We ran LAK on r2SCAN geometries on a Ga atom (bonded to 4 O; 3.13 Å from the defect) at an O vacancy holding one H (charge -1; as H on metal; the missing O was bonded to 2 In, 1 Ga and 1 Zn; nearest metals Zn at 1.6 Å, Ga at 2.2 Å, In at 2.4 Å, Ga at 3.1 Å and In at 3.3 Å) in amorphous InGaZnO4 (remark: such values missed their lab check; a learned potential made the glass; metals trap two of the electrons, and in HSE06 such forms are almost never as stable as charge +1) and found that its quadrupole coupling C_Q of ⁷¹Ga is 18.7 MHz.